Pd4Ag3Bi (I4/mmm) by DFT-r2SCAN -> mean atoms-in-molecules (AIM) basin volume for Pd 17.0 Å3, mean atoms-in-molecules (AIM) basin volume for Ag 16.2 Å3, mean atoms-in-molecules (AIM) basin volume for Bi 19.3 Å3
PdIrV₆ (#200) by DFT-r2SCAN -> V/N 14 Å³ per atom
Mg14NiMnO16 (P4/mmm) by r2SCAN+U -> Vzz(Ni) 0.64 ×10²¹ V/m², nickel electric field gradient (EFG) asymmetry parameter 0.00, magnitude of the Ni quadrupole coupling constant 2.51 MHz, highest zero-field quadrupole resonance frequency of the Ni nuclei 1.26 MHz, Vzz(Mn) -1.99 ×10²¹ V/m², manganese electric field gradient (EFG) asymmetry parameter 0.00
SnSc₂FeO₆ (#1) by r2SCAN+U shifted to the HSE06 gap -> long-wavelength refractive index 2.04, electronic contribution to the dielectric constant 4.18, n(589 nm) 2.10, Δn(λ → ∞) 0.048, birefringence at 589 nm 0.050, direct absorption onset at α = 1 μm⁻¹ 3.35 eV
Sn₄AsSeS₂ (#10) by r2SCAN+rVV10 -> mean net atomic charge of Sn from Bader analysis 0.95 e, mean net atomic charge of As from Bader analysis -0.88 e, mean net atomic charge of Se from Bader analysis -0.90 e, mean net atomic charge of S from Bader analysis -1.01 e
C₁₇H₉F₄N (#2) by r2SCAN+rVV10 -> Vzz(N) -7.98 ×10²¹ V/m², nitrogen electric field gradient (EFG) asymmetry parameter 0.11, magnitude of the N quadrupole coupling constant 3.95 MHz, highest zero-field quadrupole resonance frequency of the N nuclei 3.06 MHz
C4H5CdN2O4P (P21/c) by r2SCAN+rVV10 -> K0 27 GPa
Sc₈C₃S₄F (#166) by DFT-r2SCAN -> real part of the dielectric constant at a wavelength of 633 nm 6.7, imaginary permittivity ε″ at 633 nm 3.7
Hg₂MgSe₃ (#44) by GW (G0W0 from r2SCAN) -> calculated direct gap Eg^dir 1.09 eV, quasiparticle residue at the top of the valence band 0.73, CBM quasiparticle weight Z 0.76, calculated band gap with SOC 1.01 eV, calculated Eg^dir (with SOC) 1.01 eV
Au₆Ba₂Ge (#164) by DFT-r2SCAN -> mean net atomic charge of Ba from Bader analysis 1.35 e, mean net atomic charge of Au from Bader analysis -0.49 e, mean net atomic charge of Ge from Bader analysis 0.23 e
Tc₂SrF₁₁ (#140) by DFT-r2SCAN -> mean net atomic charge of Sr from Bader analysis 1.79 e, mean net atomic charge of Tc from Bader analysis 2.59 e, mean net atomic charge of F from Bader analysis -0.63 e
C₂₂H₂₄N₂O₈ (#2) by r2SCAN+rVV10 -> G 6.6 GPa, elastic modulus 17.3 GPa, Poisson coefficient 0.32, volumetric mass density 1.48 g/cc, modulus of hydrostatic compression 12.1 GPa, A^U 17
La2CoPd3Ge4 (P4mm) by DFT-r2SCAN -> DOS at EF 0.61 per eV per atom
C₁₂H₂₈O₄P₂PtS₄ (#2) by r2SCAN+rVV10 -> electron effective mass along a 2.5 mₑ
C₁₀H₁₅ClN₄OSZn (#2) by r2SCAN+rVV10 -> VB1–VB2 splitting 0.16 eV
Ir₆NbHf (#123) by DFT-r2SCAN -> stiffness matrix element C11 610 GPa, stiffness matrix element C12 121 GPa, stiffness matrix element C13 225 GPa, stiffness matrix element C33 514 GPa, stiffness matrix element C44 249 GPa, stiffness matrix element C66 144 GPa
SmCuAl (P-62m) by DFT-r2SCAN -> DOS at EF 0.63 per eV per atom
Ba3SrO4 (Cmmm) by DFT-r2SCAN -> band gap pressure coefficient -40.4 meV/GPa, calculated hydrostatic deformation potential of the gap (dE_g/dlnV) 3.20 eV, calculated direct band gap deformation potential ∂Eg,dir/∂ln V 3.20 eV, modulus of hydrostatic compression 79.1 GPa
Fe₂Ce₅B₆ (#166) by DFT-r2SCAN -> interband ε2 at 0.5 eV 57, interband ε2 at 0.75 eV 52, interband ε2 at 1 eV 40, interband ε2 at 1.25 eV 29, interband ε2 at 1.5 eV 27, interband ε2 at 2 eV 22
AuPt₂RhBa₈ (#10) by DFT-r2SCAN -> per-atom electron population of the occupied Ba(5p) states 6.0, barycentre of the filled part of the Ba 5p band referenced to the Fermi energy -14.13 eV, per-atom electron population of the occupied Rh(4d) states 9.1, barycentre of the filled part of the Rh 4d band referenced to the Fermi energy -1.63 eV, per-atom electron population of the occupied Pt(5d) states 9.5, barycentre of the filled part of the Pt 5d band referenced to the Fermi energy -2.87 eV
CrFr₃F₆ (#225) by DFT-HSE06 -> size of the largest magnetic moment inside any chromium atomic sphere 2.44 μB
BiAuPd₄ (#12) by DFT-r2SCAN -> K0 149 GPa
Al₆Ti₂Si (#12) by DFT-r2SCAN -> formation energy from the elements -0.3 eV/atom
Ni₂Sc₃Si₂ (#57) by DFT-r2SCAN -> distance between the nearest nickel and silicon atoms 2.31 Å, distance between the nearest scandium and nickel atoms 2.66 Å, distance between the nearest scandium and silicon atoms 2.74 Å